First-principles data

Q: What does DFT-PBE give for tetragonal Zr₂CrN₃ (I4/mmm)?
A: The directionally averaged resistivity–mean free path product is 10.44 10⁻¹⁶ Ω m², the product of resistivity and electron mean free path in the ab plane is 8.158 10⁻¹⁶ Ω m² and the c-axis resistivity–mean free path product is 23.74 10⁻¹⁶ Ω m².